First-principles data

crystal & symmetry & system & theory & result \\
\hline
Ag2 F4 K1 & I4/mmm & - & r²SCAN & calculated energy band gap 0.00 eV \\
F6 Ge1 K1 Li1 & P312 & - & HSE & calculated minimum vertical gap between the valence and conduction bands 8.92 eV \\
Mo3 S8 Tl1 V1 & R-3m & - & HSE & calculated energy band gap 1.48 eV \\
Fr2Sr2BiAs & P4mm & - & r2SCAN+rVV10 & average volume per atom 45.5 A^3/atom \\
Au1 Ga1 Sc1 & Pnma & - & r²SCAN & average volume per atom 18.3 A^3/atom \\
CsCu3Se2 & P-3m1 & compare: mixture & LDA & LDA equilibrium volume 26.81 A^3/atom; LDA formation energy -0.362 eV/atom \\
Fe1 Ge1 Sb2 Ti4 & I4/mcm & - & r²SCAN & total magnetic moment per atom 0.00 μB per atom \\
Li2Cu2O3 & Immm & - & HSE & calculated energy band gap 3.38 eV \\
Bi1 O6 Os1 Sr2 & C2/m & - & r²SCAN & largest local moment 1.37 μB; magnetization 0.00 T; magnetic energy difference ΔE = E_other − EFM (lowest-energy other order) -38 meV per magnetic atom \\
In3 Li3 Ni2 O8 & C2 & - & r2SCAN+U & mass per unit volume 6.14 g/cm³; ΔE vs. competing phases 29 meV per atom \\
O6 Tc2 Th1 & P-31m & - & r²SCAN & total magnetic moment per atom 0.00 μB per atom \\
Hf9 S1 & P-6m2 & compare: mixture & GGA-PBEsol & PBEsol equilibrium volume 20.81 A^3/atom; PBEsol formation enthalpy ΔHf at 0 K -0.309 eV/atom \\